* Sc4Ag3In2 [C2/m]: r2SCAN interband ε2 at 0.5 eV 59, interband ε2 at 0.75 eV 41, interband ε2 at 1 eV 29, interband ε2 at 1.25 eV 23, interband ε2 at 1.5 eV 20, interband ε2 at 2 eV 18
* MgPtO2 [Cmmm, No. 65]: r2SCAN interband ε2 at 0.5 eV 4.1, interband ε2 at 0.75 eV 7.9, interband ε2 at 1 eV 12, interband ε2 at 1.25 eV 8.9, interband ε2 at 1.5 eV 5.0, interband ε2 at 2 eV 4.0